Simulation summary

According to r2SCAN+D3(BJ), Ir substituting for Ti in 1T-TiS2 (P-3m1) (1 in 9) has a cell parameter a of 3.368 Å, an average nearest-neighbor distance at the 6-coordinate dopant site of 2.409 Å and a change in average atomic volume of -1.445 %.